Calculated properties

- clean m-HfO2(001), surface Hf atom (bonded to 5 O, and to N of the adsorbate; 0.9 Å below the adsorbate-free surface's top heavy atom) beside intact adsorbed N2, adsorption density 0.95 nm⁻²: r2SCAN+rVV10 (remark: the surface is metastable, as it has a lower form) shortest bond length Hf-O 1.96 Å, longest bond length Hf-O 2.27 Å, bond length Hf-N (to the adsorbate) 2.53 Å